Simulation summary

[PBEsol+D3] cyclodecasulfur (elemental sulfur): hole effective mass (harmonic mean over directions) = 1.952 m₀
[r²SCAN] triclinic C7H10Se5 (P1): hole effective mass (harmonic mean over directions) = 2.070 m₀
[HSE06+D3(BJ)] rhombohedral UO2H2 (R-3m) (remark: doubtful): hole effective mass (harmonic mean over directions) = 0.734 m₀
[GGA-PBEsol] monoclinic Ti3Ni3PtSb4 (Cm), keeping the Ti3Ni3PtBi4 lattice: hole effective mass (harmonic mean over directions) = 0.764 m₀
[GGA-PBEsol] rhombohedral Ag3AsSe3 (R3c), (0001)-plane biaxial strain: -0.75%: hole effective mass (harmonic mean over directions) = 0.344 m₀, strain energy = 0.354 meV/atom, mean in-plane stress σ∥ (positive = tensile) = -0.307 GPa
[GGA-PBEsol] monoclinic K6Fe2O5 (Cm) (remark: doubtful): hole effective mass (harmonic mean over directions) = 7.509 m₀
[r2SCAN+D3(BJ)] hexachlorobenzene (perchlorobenzene), +1% equibiaxial strain in (100), other strain components zero: hole effective mass (harmonic mean over directions) = 3.180 m₀, strain energy = 0.219 meV/atom, mean in-plane stress σ∥ (positive = tensile) = 0.200 GPa
[PBEsol+D3] trigonal Rb3Cl2Br (P-3m1), keeping the K3Cl2Br lattice: hole effective mass (harmonic mean over directions) = 1.892 m₀
[mBEEF] cubic C4H12Br4FeAs (F-43m), at 3 gigapascals: hole effective mass (harmonic mean over directions) = 0.911 m₀, highest spin moment of any atom = 3.834 μB
[HSE12s] rhombohedral MgCdMn2Te4 (R3m) (remark: not the ground state): hole effective mass (harmonic mean over directions) = 0.332 m₀, highest spin moment of any atom = 4.767 μB
[r²SCAN] trigonal InGaAlP3 (P3m1): hole effective mass (harmonic mean over directions) = 0.285 m₀
[r2SCAN+rVV10] orthorhombic lead zirconate titanate 50/50 (Pmm2), (001)-plane biaxial strain: -0.75% (remark: doubtful): hole effective mass (harmonic mean over directions) = 0.527 m₀